CuAl2 (copper dialuminide) (I4/mcm), P_i center, competing low-energy geometry with off-lattice host Al, P coordination: 5 Al + 2 Cu, d(P–nearest ideal Al site) = 1.54 Å
functional: DFT (r2SCAN)
vibrational energy ħω of P in the fixed host (lowest of three modes): 21 meV
vibrational energy ħω of P in the fixed host (middle of three modes): 38 meV
vibrational energy ħω of P in the fixed host (highest of three modes): 50 meV

Ru (P63/mmc), interstitial P, most stable site, P next to 6 Ru
functional: DFT (r2SCAN)
vibrational energy ħω of P in the fixed host (lowest of three modes): 58 meV
vibrational energy ħω of P in the fixed host (middle of three modes): 64 meV
vibrational energy ħω of P in the fixed host (highest of three modes): 64 meV

Al3Sc (Pm-3m), interstitial P, most stable site, P next to 5 Al and 4 Sc, host Al displaced off the lattice sites
functional: DFT (r2SCAN)
vibrational energy ħω of P in the fixed host (lowest of three modes): 30 meV
vibrational energy ħω of P in the fixed host (middle of three modes): 30 meV
vibrational energy ħω of P in the fixed host (highest of three modes): 48 meV

Cu (copper) (Fm-3m), P bound to a monovacancy, P coordinated by 12 Cu
functional: DFT (r2SCAN)
vibrational energy ħω of P in the fixed host (lowest of three modes): 23 meV
vibrational energy ħω of P in the fixed host (middle of three modes): 23 meV
vibrational energy ħω of P in the fixed host (highest of three modes): 23 meV